Simulation summary

ordered Ba<sub>0.5</sub>Ca<sub>0.5</sub>Pd (space group Amm2)
functional: r²SCAN
D(E<sub>F</sub>): 0.18 per eV per atom

Ti5Pd3 (space group P4/mmm)
functional: r²SCAN
D(E<sub>F</sub>): 0.64 per eV per atom

Sc<sub>5</sub>P<sub>4</sub>S (space group I4/m)
functional: r²SCAN
D(E<sub>F</sub>): 0.19 per eV per atom

Chevrel-phase SmMo<sub>6</sub>Se<sub>8</sub>
functional: r²SCAN
D(E<sub>F</sub>): 0.53 per eV per atom

CrNiPt<sub>2</sub> (space group I4/mmm)
functional: r²SCAN
D(E<sub>F</sub>): 0.94 per eV per atom

Sc2Zn3Ge3 (space group Pmmm)
functional: r²SCAN
D(E<sub>F</sub>): 0.33 per eV per atom

Zn<sub>7</sub>Ga<sub>3</sub> (space group P-1)
functional: r²SCAN
D(E<sub>F</sub>): 0.24 per eV per atom

CaScAs (space group P4/nmm)
functional: r²SCAN
D(E<sub>F</sub>): 0.31 per eV per atom

Zr<sub>4</sub>CoNiAs<sub>2</sub> (space group Pm)
functional: r²SCAN
D(E<sub>F</sub>): 0.51 per eV per atom

TiNb<sub>14</sub>V (space group P4/mmm)
functional: r²SCAN
D(E<sub>F</sub>): 1.28 per eV per atom

CaLa<sub>5</sub>Ag<sub>6</sub> (space group Cmmm)
functional: r²SCAN
D(E<sub>F</sub>): 0.78 per eV per atom

Ag2GaAl (space group C2/c)
functional: r²SCAN
D(E<sub>F</sub>): 0.26 per eV per atom

Sc<sub>2</sub>Zr<sub>3</sub>C<sub>4</sub> (space group C2/m)
functional: r²SCAN
D(E<sub>F</sub>): 0.27 per eV per atom

LaIr<sub>4</sub>Si<sub>2</sub> (space group P4<sub>2</sub>/mnm)
functional: r²SCAN
D(E<sub>F</sub>): 0.46 per eV per atom

Y<sub>3</sub>Ni<sub>7</sub>B<sub>2</sub> (space group R-3m)
functional: r²SCAN
D(E<sub>F</sub>): 0.59 per eV per atom

YGa<sub>2</sub> (space group I4<sub>1</sub>/amd)
functional: r²SCAN
D(E<sub>F</sub>): 0.43 per eV per atom

Ba<sub>5</sub>Al<sub>5</sub>Sn (space group P-6m2)
functional: r²SCAN
D(E<sub>F</sub>): 0.32 per eV per atom

Y<sub>4</sub>IrTe (space group Pnma)
functional: r²SCAN
D(E<sub>F</sub>): 0.68 per eV per atom

AuGaSn (space group F-43m)
functional: r²SCAN
D(E<sub>F</sub>): 0.30 per eV per atom

Sc<sub>2</sub>Ni<sub>9</sub>Al (space group P4/mmm)
functional: r²SCAN
D(E<sub>F</sub>): 0.67 per eV per atom

CaNiCu (space group Imma)
functional: r²SCAN
D(E<sub>F</sub>): 0.33 per eV per atom

Ni<sub>8</sub>Si (space group I4/mmm)
functional: r²SCAN
D(E<sub>F</sub>): 0.82 per eV per atom

La<sub>6</sub>Pd<sub>2</sub>Ga (space group Immm)
functional: r²SCAN
D(E<sub>F</sub>): 0.92 per eV per atom

Sc<sub>2</sub>SnO<sub>2</sub> (space group I4/mmm)
functional: r²SCAN
D(E<sub>F</sub>): 0.17 per eV per atom